Calculations on CaMgGe [Pnma] with DFT-r2SCAN yield an occupation n_4s per Ge atom of 1.7, an occupied Ge 4s band center relative to the valence band maximum of -8.44 eV, an occupation n_4p per Ge atom of 4.5 and an occupied Ge 4p band center relative to the valence band maximum of -2.10 eV.
Calculations on ZrPd2Pt5 [I4/mmm] with DFT-r2SCAN yield an occupation n_4d per Zr atom of 2.9, an E_F-referenced center of mass of the occupied Zr 4d partial DOS of -3.84 eV, an occupation n_4d per Pd atom of 9.3, an E_F-referenced center of mass of the occupied Pd 4d partial DOS of -2.56 eV, an occupation n_5d per Pt atom of 8.9 and an E_F-referenced center of mass of the occupied Pt 5d partial DOS of -3.42 eV.
With DFT-r2SCAN, we obtain for CuReO3F2 [P2_1/m] an occupation n_2p per F atom of 5.6 and an occupied F 2p band center relative to the valence band maximum of -5.23 eV.
Calculations on Tl2Fe2Br7 [Cm] with r2SCAN+U+rVV10 yield an occupation n_6s per Tl atom of 2.0, an occupied Tl 6s band center relative to the valence band maximum of -3.28 eV, an occupation n_6p per Tl atom of 0.8, an occupation n_3d per Fe atom of 6.1, an occupied Fe 3d band center relative to the valence band maximum of -4.49 eV and an occupation n_4p per Br atom of 5.5.
Calculations on Ca8InGa2 [C2/m] with DFT-r2SCAN yield an occupation n_5s per In atom of 1.6, an E_F-referenced center of mass of the occupied In 5s partial DOS of -5.37 eV, an occupation n_5p per In atom of 3.9, an E_F-referenced center of mass of the occupied In 5p partial DOS of -1.25 eV, an occupation n_4s per Ga atom of 1.6 and an E_F-referenced center of mass of the occupied Ga 4s partial DOS of -5.89 eV.
With DFT-r2SCAN, we obtain for RbCdAlF6 [Imma] an occupation n_2p per F atom of 5.7 and an occupied F 2p band center relative to the valence band maximum of -2.06 eV.
Calculations on Ba4Ga4Al [P4_2/n] with DFT-r2SCAN yield an occupation n_3p per Al atom of 2.4 and an E_F-referenced center of mass of the occupied Al 3p partial DOS of -2.72 eV.
With DFT-r2SCAN, we obtain for FeCo6Ga [P-6m2] an occupation n_3d per Fe atom of 6.7, an E_F-referenced center of mass of the occupied Fe 3d partial DOS of -2.87 eV, an occupation n_3d per Co atom of 7.8, an E_F-referenced center of mass of the occupied Co 3d partial DOS of -2.72 eV, an occupation n_4s per Ga atom of 1.3 and an E_F-referenced center of mass of the occupied Ga 4s partial DOS of -8.05 eV.
Calculations on NiRuGe2 [Pmc2_1] with DFT-r2SCAN yield an occupation n_4p per Ge atom of 2.7 and an E_F-referenced center of mass of the occupied Ge 4p partial DOS of -3.73 eV.
With r2SCAN+U, we obtain for Cu2MnZr8(PO4)12 [P-1] an occupation n_3p per P atom of 1.0, an occupied P 3p band center relative to the valence band maximum of -7.10 eV, an occupation n_2p per O atom of 5.0 and an occupied O 2p band center relative to the valence band maximum of -4.80 eV.
Calculations on ScZr4Te8 [R-3m] with r2SCAN+rVV10 yield an occupation n_5p per Te atom of 4.4 and an E_F-referenced center of mass of the occupied Te 5p partial DOS of -3.38 eV.
Calculations on Pt2Cu5Ge [Pbam] with DFT-r2SCAN yield an occupation n_5d per Pt atom of 9.1, an E_F-referenced center of mass of the occupied Pt 5d partial DOS of -3.95 eV, an occupation n_3d per Cu atom of 9.8, an E_F-referenced center of mass of the occupied Cu 3d partial DOS of -3.02 eV, an occupation n_4s per Ge atom of 1.5 and an E_F-referenced center of mass of the occupied Ge 4s partial DOS of -9.77 eV.